According to DFT (PBEsol), interstitial P at the Σ7 (321)[-111] symmetric tilt grain boundary in bcc W (one P atom per 0.38 nm² of GB area, tension normal to the GB at 0 K, lateral lattice parameters fixed, 60-site bicrystal, minimum width 5.5 Å, GB spacing 13 Å) (remark: not checked against measurements; too small to tell from the scatter between runs) has a change in peak tensile stress relative to the pristine grain boundary of -5.5 %.
According to RPBE, Si substituting for Mo at the Σ9 (114)[1-10] symmetric tilt grain boundary in bcc Mo (one Si atom per 0.21 nm² of GB area, tension normal to the GB at 0 K, lateral lattice parameters fixed, 36-site bicrystal, minimum width 4.5 Å, GB spacing 14 Å) (remark: not checked against measurements; too small to tell from the scatter between runs) has a change in peak tensile stress relative to the pristine grain boundary of -4.5 %.